Crystal; Space group; Functional; Remark; E_mix (ref. Fe₂Co₃Ni₃ and Fe₂Co₃Mn₃, both Pmmm) [meV per atom]
Fe4Co6MnNi5; Fmmm; MEAM (force field); doubtful: the cell and its end members may not have kept one structure; -1.810